Simulation summary

1. MgSe2 (space group Pnnm), (010) surface: DFT-r2SCAN surface energy 0.4 J/m²
2. ZnAl2SiN4(111) (space group #111): DFT-r2SCAN (remark: may be polar) surface energy 2.8 J/m²
3. Na2AgAl4Si2(001) (space group #129): DFT-r2SCAN surface energy 0.3 J/m²
4. Li3Pd2Be13(11-23) (space group #187): DFT-r2SCAN surface energy 1.9 J/m²
5. Al6WO12(0001) (space group #148): DFT-r2SCAN surface energy 1.5 J/m²
6. NdPdSb2(001) (space group #129): DFT-r2SCAN surface energy 0.8 J/m²
7. Cu3GeS4 (space group I-42m), (102) surface: r²SCAN+rVV10 surface energy 0.8 J/m²
8. lead titanate(100) (space group #91): DFT-r2SCAN surface energy 0.8 J/m²
9. Cs2In2Sb2I(001) (space group #139): r²SCAN+rVV10 surface energy 0.3 J/m²
10. Pt5HgZn4(211) (space group #83): DFT-r2SCAN surface energy 1.3 J/m²
11. TiMoGeSi3(001) (space group #99): DFT-r2SCAN surface energy 1.5 J/m²
12. GaAlO3(01-12) (space group #161): DFT-r2SCAN surface energy 1.8 J/m²
13. Cu2GaBS4(010) (space group #33): DFT-r2SCAN surface energy 0.5 J/m²
14. K2Mn4FeAlO12 (space group C2/m), (001) surface: r²SCAN+U surface energy 0.4 J/m²
15. Cs2Li2SnO4(10-1) (space group #2): DFT-r2SCAN surface energy 0.4 J/m²
16. NaGeTe2(110) (space group #13): r²SCAN+rVV10 surface energy 0.4 J/m²
17. cesium hexafluorotantalate(41-50) (space group #148): DFT-r2SCAN surface energy 0.1 J/m²
18. 4H-AlN (space group P63mc), (10-10) surface: DFT-r2SCAN surface energy 2.8 J/m²
19. cubic pyrochlore bismuth pyrotitanate(210): DFT-r2SCAN (remark: perhaps lowered by a distortion) surface energy 0.8 J/m²
20. LaZnO(10-14) (space group #166): DFT-r2SCAN surface energy 0.6 J/m²
21. (B2P3H12)(BF4) (space group #1), (10-1) face: r²SCAN+rVV10 surface energy 0.2 J/m²
22. ZnAl3As3S (space group Pmn21), (100) surface: DFT-r2SCAN surface energy 0.7 J/m²
23. Au2InSb(111) (space group #6): DFT-r2SCAN surface energy 0.6 J/m²
24. Pt2BeGa2(02-21) (space group #164): DFT-PBEsol surface energy 1.4 J/m²